DFT results

* Fe2MnH in Cm: r2SCAN mean atomic volume 9.9 Å3/atom
* Cu2CsSi in R-3m: r2SCAN formation energy from the elements -0.06 eV/atom